Within v2-sregTM, AgCr$_4$MnSe$_8$ (F$\bar{4}$3m) (biaxial ε$_∥$ = -1.6%, (001) plane) is found to have a density of states within about 0.4 eV of the Fermi energy of 0.246 states/eV per atom, a spin polarization near E$_F$ of 86.49 % and a largest atomic spin magnetic moment of 4.075 μB.
Within PBEsol, Pd$_4$In$_3$Sn$_2$Sb (P3m1) is found to have a cell volume per atom of 20.9 Å^3/atom.
ytterbium arsenate (I4$_1$/amd) (+3% axial strain in the [001] direction) was studied in r²SCAN, where its effective mass of electrons equals 0.43 m_e.
In$_2$Al$_5$As$_6$Sb (R3m) was studied in PET-MAD-S 1.6 (machine-learned potential) (remark: without LO-TO splitting), where its maximum zone-center phonon frequency (no LO-TO splitting) equals 381 1/cm.
Within HSE06, WRu3 (Pm-3m) is found to have a density of states within about 0.2 eV of the Fermi energy of 0.695 states/eV per atom and an average band velocity magnitude at E$_F$ of 6.011 10⁵ m/s.
Within HSE06, InN (P42/mnm) (-1% biaxial strain in the (001) plane) is found to have a lattice parameter along the a axis of 5.993 Å, a cell parameter along the c axis of 3.567 Å, a ρ$_{calc}$ of 6.679 g cm⁻³, a mean nearest-neighbour distance of 2.122 Å, a minimum first-shell coordination distance d$_{min}$ of In of 2.122 Å and a largest In–ligand distance in the first coordination shell of 2.183 Å. In experiments on unstrained InN (P63mc), the density is 6.88 g/cm³.
Within PBEsol, ZrVFe3Co (R3m) (remark: doubtful) is found to have an E$_{form}$ of -0.18 eV atom⁻¹.
Within HSE03+SOC, Pd$_5$Ag$_2$S (I4mm) is found to have a cell volume per atom of 16.2 Å^3/atom.
Ag2ZnSiO4 (Pc) (+1.5% biaxial strain in the (010) plane) was studied in PBEsol, where its strain energy E$_s$ equals 2.707 meV per atom and its mean in-plane stress σ$_∥$ (positive = tensile) equals 2.418 GPa.
Within WC, LiPd$_2$In (Fm$\bar{3}$m) is found to have a cell volume per atom of 15.3 Å^3/atom.
Within RPA@r2SCAN, W$_2$Ti$_3$C$_5$ (R$\bar{3}$m) is found to have an E$_{form}$ of -0.52 eV atom⁻¹.
trigonal Fr3RbK2Bi2 (#156) was studied in r²SCAN, where its ρ$_{calc}$ equals 4.781 g cm⁻³, its mean nearest-neighbour distance equals 3.871 Å, its lattice parameter along the a axis equals 6.368 Å, its cell parameter along the c axis equals 12.37 Å and its Fr-site bond length averaged over the 11 nearest neighbours equals 4.209 Å.
AgIn3As2Te2 (P-4m2) (+1.5% shear strain between [001] and [100]) was studied in LDA, where its strain energy E$_s$ equals 0.529 meV per atom and its tangential stress equals 0.384 GPa.
Within MACE-MPA-0 (machine-learned potential), Ta$_2$MnPd$_9$ (I4/mmm) (remark: not the ground state) is found to have a cell volume per atom of 15.5 Å^3/atom.
Within r²SCAN, K$_2$TaRuO$_6$ (Fm$\bar{3}$m) (remark: not the ground state) is found to have a total magnetic moment per atom of 0.29 μB/atom.
Within MACE-MPA-0 (machine-learned potential), YPd$_5$Al$_4$ (P4/mmm) is found to have a cell volume per atom of 15.7 Å^3/atom.